hydrogen interstitial near the heterointerface of an amorphous HfO₂ film on amorphous InGaZnO₄, depth 3.3 Å from interface 2 into amorphous HfO₂, bonded to 1 O (charge +1), to 1 Hf + 1 In (charge -1), EF at VBM(a-InGaZnO₄), relative to gas-phase H₂ molecules
functional: r2SCAN
remark: one site in one model; its depth differs with its charge; not checked against measurements
E_f (q = -1): 3.34 eV

MoO₂Cl₂* + Si(CH₃)₃* → MoO₂Cl* + SiCl(CH₃)₃* on Mo(110)
functional: harmonic transition-state theory on optB88-vdW//rev-vdW-DF2
remark: the same calculation in rev-vdW-DF2 missed its lab check on barriers
log10 of the forward reaction rate per site in s⁻¹ at unit coverages and 200 °C: -8.3
log10 of the forward reaction rate per site in s⁻¹ at unit coverages and 300 °C: -4.3
log10 of the forward reaction rate per site in s⁻¹ at unit coverages and 400 °C: -1.5
log10 of the site-normalized backward rate constant in s⁻¹ at unit coverages, 300 °C: 3.6

H₂S on amorphous Si₃N₄ (4.3 NH₂ and 4.3 NH per nm²), intact molecule, surface coverage 0.86 nm^-2
functional: rev-vdW-DF2//r²SCAN+rVV10
remark: not checked against measurements; one small patch, and a learned potential made the glass; the surface is metastable, as it has a lower form
Ead (negative values indicate attraction to the surface): -0.49 eV

oxygen interstitial near the heterointerface of an amorphous HfO₂ film on amorphous InGaZn₄O₇, within amorphous HfO₂, 1.2 Å off interface 1, attached to 2 O in charge state q = +2, to 2 Hf and 1 Zn in charge state q = -2
functional: HSE06
remark: one site in one model; a metastable level; the glass itself may hold the carrier; its depth differs with its charge; this method missed its lab check
(+2/+1) charge transition level above the a-InGaZn₄O₇ VBM: 1.63 eV
thermodynamic transition level (+2/+1), energy below the conduction band minimum of amorphous InGaZn₄O₇: 0.84 eV
(+2/+1) charge transition level above the a-HfO₂ VBM: 1.37 eV
thermodynamic transition level (+2/+1), energy below the conduction band minimum of amorphous HfO₂: 4.18 eV